Computed values

regular Si-N bond near the interface of nitrided SiO2 on the Si(001) surface, 1.5 Å into the amorphous SiO2 from interface 1, total charge 0, reaction: Si-N + NH3 → Si-NH2 + H-N
functional: r²SCAN + harmonic transition-state theory
remark: one path at one site in one model; the bonds that change differ from those named; only H's modes are counted, with one too many at the saddle; no tunnelling; not checked against measurements
forward H/D kinetic isotope effect at 125 °C: 1.1
forward H/D kinetic isotope effect at 400 °C: 1.0
hydrogen-to-deuterium isotope effect on the backward reaction rate at 125 °C: 0.6
hydrogen-to-deuterium isotope effect on the backward reaction rate at 400 °C: 0.7

reaction SiH2I2* → SiH2I* + I* on Ru/Si-terminated CsCl-type RuSi(110) with 2.1 trimethylenemethane (tmm) per nm² preadsorbed, 0.97 nm² cell, tmm: trimethylenemethane
functional: RPBE//rev-vdW-DF2
remark: not checked against measurements; the surface itself rearranges; the layer rearranges into a higher form than its reference, and a lower one may exist; it may split as it lands
ΔE of reaction with adsorbates at infinite separation: -1.38 eV

4H-SiC, S(C)-O(i) complex, 4H polytype, charge +1, spin 1/2, on the quasi-cubic site of C, about C1 symmetry, nucleus: C with 3 Si at 1.80 to 1.90 Å, with the most spin
functional: HSE06
remark: this charge is never the stable one
smallest-magnitude principal component of the carbon-13 HFC tensor: 16.0 MHz
intermediate-magnitude principal value of the ¹³C hyperfine tensor: 16.5 MHz
largest-magnitude principal value of the ¹³C hyperfine tensor: 192 MHz
part of the ¹³C hyperfine constant a_iso due to core-electron spin polarization: -67.7 MHz

surface reaction CH3CH2I_ads → CH2CH2I_ads + H_ads on Ir(111) with 7.8 × 10¹⁴ cm⁻² of preadsorbed CO, 1.03 nm² cell
functional: harmonic transition-state theory on RPBE//rev-vdW-DF2
remark: the layer rearranges into a higher form than its reference, and a lower one may exist; the barrier may be too high, as the path starts above the reactants' lowest state; the reactant is unbound in this method, so this means little
200 °C forward rate constant, log10(k/s⁻¹): -12.7
300 °C forward rate constant, log10(k/s⁻¹): -8.4
400 °C forward rate constant, log10(k/s⁻¹): -5.4

the aqueous cleavage of the Zr-O bond of Zr(OH)3-OZr(OH)3 (a cluster model of ZrO2) by water (helped by NH3), 3 further explicit waters, etchant at 1 mol/L, hydrolysis
functional: ωB97M-V/SMD//B3LYP-D4
remark: this method missed its lab check; rough, as its top isn't a saddle; the metal has fewer neighbors than in many solids, so may react far more easily than its film; the metal may hold too few waters; ωB97M-V's barriers on metals are below measured ones; forms with a further bridge, which can be much lower, were left out
per-bond log10 TST rate (rate in s⁻¹) for 1 M etchant at T = 25 °C: 4.6

SiO2/4H-SiC(11-20) interface with one nearby Si atom replaced by C, 2.0 Å into the amorphous SiO2 from interface 2, at a site bonded to 1 C + 3 O
functional: TASK
remark: one site in one model; not converged with the cell's size; the same calculation in HSE06 missed its lab check
E_t − E_v (0/-2), 4H-SiC: 2.77 eV

hydroxylated monoclinic ZrO2(-111), with 4.5 bridging OH per nm², ordered monolayer of the silanetriol C6H8O3Si (O-H* + R-Si(OH)3 → O-Si(OH)2R* + H2O, R = phenyl), 2.25 molecules per nm², 1 per cell
functional: rev-vdW-DF2
remark: not checked against measurements; the silanes aren't cross-linked; protons moved, so the layer isn't quite the equation's product; includes a rearrangement of the surface
reaction energy per molecule relative to the uncoated surface and gas-phase molecules (negative = favorable): -1.76 eV
ΔE_rxn per unit area (vs uncoated surface + gas, negative if exothermic): -4.0 eV/nm²

HfZrO4 in Pc, N on O's site, on the O site with 2 Hf + 2 Zr neighbours at a mean 2.19 Å, net spin 0 μB at charge +7 and 1 μB at charge +6, in a metastable form at charge +6
functional: DD-r²SCAN
remark: it has rearranged away from the named sites; one charge is never the lowest (negative U); an unsure charge correction; a lower structure may be missing; the host also self-traps holes; such values missed their lab check
E_em for hole capture at q = +6 (vertical, if radiative): 2.88 eV
vertical optical transition energy for hole ionization at q = +7: 5.17 eV

clean platinum (111) surface, ordered monolayer of the alcohol C4H10O (R-OH → RO* + ½ H2, R = butyl), 4.28 molecules per nm², 2 per cell
functional: optB88-vdW on rev-vdW-DF2 geometries
remark: not checked against measurements; noisy by about 0.05 eV
work function Φ of the uncoated substrate: 5.99 eV

zinc-blende ZnS in F-43m, No. 216, point defect V(S), net spin 1 μB at charge -1 and 0 μB at charge -2
functional: HISS
remark: such values missed their lab check
ΔE_rel at q = -1, initial geometry q = -2: 0.63 eV
mean number of phonons emitted (Huang–Rhys factor) on relaxing in charge state -1 from the charge -2 geometry: 34
effective vibrational quantum ħΩ at charge -1 along the generalized coordinate Q between charge states -1 and -2: 17 meV
ΔE_rel at q = -2, initial geometry q = -1: 0.67 eV
mean number of phonons emitted (Huang–Rhys factor) on relaxing in charge state -2 from the charge -1 geometry: 31
effective vibrational quantum ħΩ at charge -2 along the generalized coordinate Q between charge states -1 and -2: 20 meV

(0001) face of ruthenium with 25% of its hcp hollows filled by oxygen in a 2×2 superstructure, intact adsorbed HNEtMe, coverage 0.99 per nm²
functional: r²SCAN on r²SCAN+rVV10 geometries
surface work function in the presence of the adsorbate: 4.12 eV

ferroelectric Pca2_1 ZrO2(001) film sandwiched between Mo(110) electrodes under short-circuit conditions, 8 cation planes thick, bcc Mo strained to fit the film, abrupt single-domain model, polarization counted from cubic fluorite, with 1/2 O removed and 1/2 N added for each outermost cation at its top interface, polarized toward the top interface
functional: PBEsol on r²SCAN+rVV10 geometries
remark: not checked against measurements; includes any change in the interface's reconstruction
energy change from the stoichiometric interface (relative to O2 and N2 at 0 K, uncorrected): 1.85 eV per O replaced

Hf-N bond breaking by aqueous HF etchant on surface-oxidized Hf nitride (surface cluster model Hf(OH)3-NH2), 3 further explicit waters, etchant at 1 mol/L, a path on which the metal first binds the new group
functional: PBE0-D3(BJ)/SMD//B3LYP-D4
remark: this method missed its lab check; the metal has fewer neighbors than in many solids, so may react far more easily than its film; the metal may hold too few waters; ωB97M-V's barriers on metals are below measured ones
largest free energy barrier at 25 °C measured from the reactants or any preceding minimum: 57.8 kJ mol⁻¹
per-bond log10 TST rate (rate in s⁻¹) for 1 M etchant at T = 25 °C: 2.7

a 3-atom Ag cluster on Mo(110), with half a layer of O in threefold hollows (2×1), unreacted with the surface
functional: r²SCAN+rVV10
remark: this method missed its lab check
E_upright/heaped − E_flat: 0.69 eV

amorphous oxide with a metal composition of In:Ga:Zn = 4:1:1, O atom (bonded to 4 In; 3.43 Å from the defect) at an O vacancy holding one H (charge -1; as H on metal; the missing O was bonded to 3 In; nearest metals In at 1.4 Å, In at 2.2 Å, In at 2.6 Å, In at 3.6 Å and Ga at 3.8 Å)
functional: r2SCAN
remark: such values missed their lab check; a learned potential made the glass; metals trap two of the electrons, and in HSE06 such forms are almost never as stable as charge +1; includes a lasting rearrangement of the glass
¹⁷O quadrupolar coupling constant C_Q: -1.24 MHz
EFG asymmetry parameter η: 0.27

wurtzite AlN, O(N)-Ti(Al) complex, charge +1, spin 1/2, about Cs symmetry, nucleus: Ti with 3 N at 1.94 to 2.07 Å and 1 O at 2.10 Å, part of the defect and with the most spin
functional: r²SCAN on HSE06 geometries
remark: not checked against measurements
⁴⁷Ti QCC: -26.9 MHz

MoCl5 adsorbed on hydroxylated bixbyite In2O3(111), with 3.4 bridging OH per nm², coverage 0.56 per nm², reacted: split into MoOCl4 (with O from the surface, on In and O) and Cl (on In), 1 Mo-Cl bond opened
functional: rev-vdW-DF2//r²SCAN+rVV10
remark: not checked against measurements; other products may be lower
reactive adsorption energy from the gas (negative if exothermic): -3.58 eV

θ-Al2O3 in C2/m, No. 12, Mg(Al)-H(i) complex, charge -1, spin 1/2, on the Al site with 6 O at a mean 1.93 Å, about C1 symmetry, nucleus: Mg with 6 O at 1.97 to 2.12 Å, part of the defect, 2.52 Å from the atom with the most spin
functional: PBEsol on HSE06 geometries
remark: this charge is never the stable one; the isotropic part lacks core polarization
isotropic hyperfine constant a(²⁵Mg): 0.84 MHz
anisotropic ²⁵Mg hyperfine coupling constant b (A∥ = a + 2b): -0.14 MHz

monoclinic Ga2O3, C(O)-C(O) complex, charge +1, at a 3-fold site of O, Ci symmetry, local vibrational mode: the only one, mainly a stretch of C-C
functional: RPBE at r²SCAN's lattice
remark: its lab check passed, but had no case like this
mode frequency (harmonic): 1609 cm^-1

aqueous-phase scission of the Si-O linkage by HF in the Si(CH3)(OH)2-OSiH3 cluster representing a low-κ SiCOH dielectric, 4 further explicit waters, etchant at 1 mol/L, associative path
functional: PBE0-D3(BJ)/SMD//B3LYP-D4
remark: this method missed its lab check; the change with temperature is unreliable
per-bond log10 TST rate (rate in s⁻¹) for 1 M etchant at T = 80 °C: 1.1

cubic Y2O3, F(O)-V(O) complex, charge 0, spin 1/2, about C1 symmetry, nucleus: Y with 5 O at 2.21 to 2.36 Å, 3.88 Å from the atom with the most spin
functional: r²SCAN on HSE06 geometries
remark: hardly checked against measurements for such a metal; the orbital term is left out, and may be large; the isotropic part lacks core polarization
⁸⁹Y isotropic hyperfine coupling constant: 20.1 MHz
anisotropic ⁸⁹Y hyperfine parameter b (A∥ = a + 2b): -3.13 MHz

MoSi2 in I4/mmm, interstitial Si, in an open site, not as a dumbbell, lowest such form found
functional: r2SCAN
Ω_rel (supercell size: 300 sites): 18.8 Å3

In-Zn-O in the amorphous phase (In:Zn at. ratio 2:1), O atom (bonded to 2 In and 1 Zn; 3.42 Å from the defect) at interstitial H (charge -1; as a hydroxyl; nearest metals Zn at 2.2 Å, In at 2.3 Å, In at 2.4 Å, In at 2.6 Å and Zn at 2.7 Å)
functional: LAK on r²SCAN geometries
remark: such values missed their lab check; a learned potential made the glass; it may ionize in a larger cell; metals trap two of the electrons, and in HSE06 such forms are almost never as stable as charge +1; includes a lasting rearrangement of the glass
¹⁷O quadrupolar coupling constant C_Q: 4.09 MHz

monoclinic ZnGaInO4 in P2/m, No. 10, point defect N(i), Ga and Zn ordered in rows, charge 0, spin 1/2, about Cs symmetry
functional: r²SCAN on HSE06 geometries
integrated spin density summed over all Ga sites: 0.00 electrons
integrated spin density summed over all In sites: 0.02 electrons
integrated spin density summed over all N sites: 0.74 electrons
integrated spin density summed over all O sites: 0.24 electrons
integrated spin density summed over all Zn sites: 0.00 electrons